| Crystal | Space group | System | Method | Remark | Surface energy γ [J/m^2] |
|---|---|---|---|---|---|
| NbCu2 | P6/mmm | (11-20) surface, 6.4 Å film | HSE06 | doubtful: it includes the strain energy of another functional's geometry | 2.2 |